Computed values

monoclinic Ga$_{3}$Al$_{3}$As$_{3}$Bi$_{2}$Sb(010) in Cm, 12.8 Å film | GGA-PBE | surface energy 0.38 J/m^2
CdHgSSe in R3m, (11-20) surface, 8.6 Å film | PBE+D3 | surface energy 0.39 J/m^2
monoclinic NbAs$_{2}$(100) in C2/m, 16.4 Å film | PET-OMat-S+D3(BJ) (machine-learned potential) | surface energy 1.74 J/m^2
rhombohedral Al$_{2}$NP(11$\bar{2}$0) in R3m, 5.2 Å film | GGA-PBEsol | surface energy 0.89 J/m^2
Mo2N in R-3m, (10-11) surface, 12.3 Å film | WC (remark: doubtful: it includes the strain energy of another functional's geometry) | surface energy 2.72 J/m^2
monoclinic Ga$_{5}$AlAs$_{6}$(010) in Cm, 18.3 Å film | DFT-LDA (remark: doubtful: it includes the strain energy of another functional's geometry) | surface energy 0.79 J/m^2
MnP-type NiSi(100), 10.2 Å film | GGA-PBE (remark: doubtful: it includes the strain energy of another functional's geometry) | surface energy 2.24 J/m^2
WC-type NbN(11$\bar{2}$0), 7.4 Å film | r²SCAN (remark: doubtful: it includes the strain energy of another functional's geometry) | surface energy 3.17 J/m^2
cubic AlLiF$_{4}$(110) in P$\bar{4}$3m, 5.9 Å film | SevenNet-0 (machine-learned potential) | surface energy 0.24 J/m^2
Li4RhH4 in I4/m, (001) surface, 4.1 Å film | GGA-PBEsol | surface energy 0.70 J/m^2
trigonal YLaO$_{3}$(11$\bar{2}$0) in P$\bar{3}$m1, 3.8 Å film | GGA-PBEsol | surface energy 1.03 J/m^2
tetragonal Ga$_{5}$P$_{3}$As$_{2}$(100) in I$\bar{4}$m2, 5.9 Å film | PBE+D4 (remark: doubtful: it includes the strain energy of another functional's geometry) | surface energy 1.01 J/m^2
orthorhombic Si$_{2}$CGe(100) in Pmn2$_{1}$, 6.6 Å film | PET-MAD-S 1.6 (machine-learned potential) | surface energy 0.77 J/m^2
tetragonal Si$_{3}$C$_{2}$Ge(100) in I$\bar{4}$m2, 9.8 Å film | PBEsol+D3(BJ) (remark: doubtful: it includes the strain energy of another functional's geometry) | surface energy 1.51 J/m^2
HfZr2CN2 in Imm2, (010) surface, 6.9 Å film | GGA-PBE (remark: doubtful: it includes the strain energy of another functional's geometry) | surface energy 1.53 J/m^2
B4 MgO(11$\bar{2}$0), 6.6 Å film | rigid-ion Morse (force field) | surface energy 1.28 J/m^2; vs experiment: MgO (Fm-3m): mean surface energy 1 J/m² (298 K, in vacuum)
L10 PtPd(101), 11.2 Å film | EAM (force field) | surface energy 1.90 J/m^2
tetragonal RhLaGe$_{3}$(100) in I4mm, 8.9 Å film | revPBE (remark: doubtful: it includes the strain energy of another functional's geometry) | surface energy 0.82 J/m^2
ScVNO in R3m, (11-20) surface, 9.0 Å film | PET-OMAD-S (machine-learned potential) | surface energy 1.92 J/m^2
HfTi3 in P63/mmc, (0001) surface, 4.7 Å film | r²SCAN | surface energy 1.92 J/m^2
monoclinic NiP$_{2}$(001), 12.1 Å film | r²SCAN | surface energy 1.84 J/m^2
orthorhombic CdPdCa$_{2}$(010) in Amm2, 6.2 Å film | GGA-PBE | surface energy 0.63 J/m^2
orthorhombic NbTaHfC$_{3}$(010) in Imm2, 9.0 Å film | r²SCAN | surface energy 1.62 J/m^2
hexagonal MoHfN$_{2}$(11$\bar{2}$0) in P$\bar{6}$m2, 7.4 Å film | MACE-MPA-0 (machine-learned potential) | surface energy 1.22 J/m^2